formula	symmetry	functional	result
ordered Si0.5Sn0.5	No. 44	MACE-MPA-0 (machine-learned potential)	isotropic shear modulus μ (Hill approximation) 18.18 GPa; E_Hill 49.20 GPa; Poisson's ratio from the Hill-averaged bulk and shear moduli 0.353; empirically predicted hardness H_V 2.746 GPa; longitudinal sound speed in the polycrystalline material 4.356 km/s; polycrystalline shear wave velocity 2.077 km/s
RuCo5Cu	No. 187	SevenNet-l3i5 (machine-learned potential)	isotropic shear modulus μ (Hill approximation) 71.30 GPa; E_Hill 190.9 GPa; elastic stiffness c11 301.8 GPa; elastic stiffness c12 181.2 GPa; elastic stiffness c13 120.8 GPa; elastic stiffness c33 328.7 GPa
ordered Hg0.5Zn0.5Se	No. 164	PET-OMAD-S+D3(BJ) (machine-learned potential)	isotropic shear modulus μ (Hill approximation) 10.99 GPa; E_Hill 29.77 GPa; Poisson's ratio from the Hill-averaged bulk and shear moduli 0.355
ordered Ga0.5Al0.5P0.5Sb0.5	No. 25	PBEsol	isotropic shear modulus μ (Hill approximation) 37.09 GPa; E_Hill 93.69 GPa